| Formula | Space group | Case | Theory | Remark | Density of states within about 0.4 eV of the Fermi energy [states/eV per atom] |
|---|---|---|---|---|---|
| AlBi2Se4 | Pbam | - | hybrid DFT (HSE06) | - | 0.302 |
| La5Ru2Ga | Fmmm | Zn incorporated on the Ga sublattice, 1 out of 4 | DFT (r2SCAN) | doubtful: the cells may differ in a second way, such as a distortion that only some of them made, so their differences needn't come from the stated change | 0.841 |
| Co3GaC | Pm-3m | - | TM | - | 0.773 |
| Sr3In7Ga4 | P-1 | - | HISS | - | 0.283 |
| ZrSe3 | P21/m | - | HSE06+D3(BJ) | - | 0.012 |
| Ba2RuZnN | P4/mmm | O incorporated on the N sublattice, 1 out of 6 | DFT (r2SCAN) | - | 0.517 |
| A15 V3Pd | Pm-3n | As substituting for Pd, 25% As | DFT (r2SCAN) | - | 0.968 |
| Ba3In2Sb4 | C2/m | - | AM05 | - | 0.206 |